{"formula": "solution-phase reaction S(O)2(OH)(OOH) + Ge(GeH3)4 → H2SO4 + Ge(GeH3)3(OGeH3) (solvent: water)", "case": "1 molar in pure water, molecules treated as undissociated, explicit solvent omitted", "xc": "ωB97M-V/C-PCM//B3LYP-D4", "remark": "checked against only a few measurements", "Gibbs energy of reaction at 25 °C [kJ/mol]": -343.7}
{"formula": "4H-SiC", "sg": "P63mc", "case": "Al on Si's site next to Al on Si's site, 4H polytype, charge -1, spin 1/2, on the hexagonal site of Si and the hexagonal site of Si, about Cs symmetry, nucleus: Si with 4 C at 1.85 to 1.90 Å, 3.57 Å from the atom with the most spin, mean of 4 alike", "xc": "r2SCAN on HSE06 geometries", "remark": "the isotropic part lacks core polarization", "isotropic ²⁹Si hyperfine coupling a [MHz]": 9.80, "axial ²⁹Si hyperfine coupling b (A∥ = a + 2b) [MHz]": 0.20}